{"formula": "PI3", "sg": "P6_3", "xc": "r2SCAN+rVV10", "depth of the polar well [meV per atom]": 152.4, "barrier to reversing the polarisation [meV per atom]": 152.4}